{"formula": "GaAlTi4C2", "sg": "P-3m1, trigonal", "case": "2:2 superlattice", "xc": "PET-OMAD-S (machine-learned potential)", "heat of formation [eV per atom]": -0.80}
{"formula": "MoSeTe", "case": "2D slab, bilayer, parallel stacking, Te over Mo", "xc": "DFT-LDA", "remark": "doubtful", "E_vac − E_VBM [eV]": 5.71}
{"formula": "CsLaHfZrO6", "sg": "Cm", "case": "1 + 1 superlattice", "xc": "HSE06@PBE", "calculated bandgap [eV]": 5.13}
{"formula": "Pb2CSi", "sg": "R3m", "xc": "PET-MAD-S 1.6 (machine-learned potential)", "elastic constant C44 [GPa]": 23.87, "frequency of the highest optical mode at Γ in the computed cell [cm⁻¹]": 448.5}
{"formula": "CrVS4", "sg": "P222_1, orthorhombic", "case": "2:2 superlattice", "xc": "GGA-PBE", "heat of formation [eV per atom]": -0.50}
{"formula": "InS", "case": "2D slab, bilayer, parallel stacking, S over S", "xc": "HSE06@PBE", "CBM depth below vacuum [eV]": 4.38}
{"formula": "GaAlAg2Te4", "sg": "P3m1, trigonal", "case": "1:1 superlattice", "xc": "HSE", "calculated bandgap [eV]": 0.00}
{"formula": "Si3CSn2", "sg": "Cm, monoclinic", "xc": "GGA-PBEsol", "theoretical density [g/cm^3]": 4.797, "mean distance to the closest neighbouring atom [Å]": 2.159, "a [Å]": 13.63, "b lattice parameter [Å]": 3.213, "lattice parameter c [Å]": 5.684, "lattice parameter β (conventional cell) [degrees]": 111.8}
{"formula": "Mg2PbHgSe4", "sg": "P3m1, trigonal", "case": "2:2 superlattice", "xc": "PET-OMAD-S (machine-learned potential)", "heat of formation [eV per atom]": -0.70}
{"formula": "SnGe3", "sg": "Pmn21", "xc": "rSCAN", "remark": "doubtful: it includes the strain energy of another functional's geometry", "heat of formation [eV per atom]": 0.06}
{"formula": "ZrSnSe2S2", "sg": "Cm", "case": "1 + 1 superlattice", "xc": "r2SCAN+rVV10", "remark": "doubtful: it includes the strain energy of another functional's geometry", "heat of formation [eV per atom]": -1.06}
{"formula": "Ga2AlInP4", "sg": "P222", "case": "3 + 3 superlattice", "xc": "HSE06@PBE", "calculated bandgap [eV]": 2.09}